Computed values

With r²SCAN+rVV10, we obtain for an inhibitor layer of (dimethylamino)trimethylsilane (bound by SiMe3(NMe2) + H* → SiC3H9* + C2H7N) on amorphous Ta2O5 with 4.7 OH per nm² (1.27 nm² cell, 0.8 molecules per nm²) (remark: one patch of a glass that a learned potential made; the slab has a lower form) an energy of the highest occupied electronic state of the slab with respect to the vacuum level of -6.54 eV and a lowest unoccupied state of the slab, referenced to vacuum of -2.77 eV.